Calculations on MnV4PtC2 (Immm) with DFT (PBEsol) yield a Debye temperature from elastic constants of 580.4 K.

With PET-OMat-S (machine-learned potential), we obtain for AgAlSTe (Cc) a Debye temperature from elastic constants of 225.2 K.

With DFT (PBEsol), we obtain for La4AsN3 (Pm-3m) a Debye temperature from elastic constants of 357.6 K.

Calculations on Rb5CuBiSb (R3m) with DFT (r2SCAN) yield a Debye temperature from elastic constants of 103.9 K.

Calculations on CsK3Hf4Te8 (R3m) with PET-OMat-S (machine-learned potential) yield a Debye temperature from elastic constants of 171.5 K.

With MACE-MPA-0 (machine-learned potential), we obtain for NaGe6 (Cmcm) a Debye temperature from elastic constants of 256.2 K.

Calculations on Cs2SCl4Br2 (I4/mmm) with DFT (PBEsol) yield a Debye temperature from elastic constants of 144.0 K.

With DFT (PBEsol), we obtain for Ta11W (Cmmm) a Debye temperature from elastic constants of 269.3 K.

With DFT (PBEsol), we obtain for NbPdGa (I4mm) a Debye temperature from elastic constants of 377.1 K.

Calculations on LaCo2Zn5 (Immm) with DFT (PBEsol) yield a Debye temperature from elastic constants of 276.7 K.

With DFT (PBEsol), we obtain for BaAgBiSe3 (P21/m) a Debye temperature from elastic constants of 192.8 K.

With PET-OMAD-S (machine-learned potential), we obtain for Zn3CuS4 (P-43m) a Debye temperature from elastic constants of 295.8 K.

With DFT (PBEsol), we obtain for CsRb2MgBr5 (Immm) a Debye temperature from elastic constants of 143.5 K.

Calculations on BeCd3TeSe3 (R3m) with hybrid DFT (HSE06) yield a Debye temperature from elastic constants of 218.2 K.

Calculations on LaCu2InO4 (P-3m1) with DFT (PBEsol) yield a Debye temperature from elastic constants of 267.8 K.

Calculations on Cs2MgBr2Cl2 (I4/mmm) with DFT (r2SCAN) yield a Debye temperature from elastic constants of 154.1 K.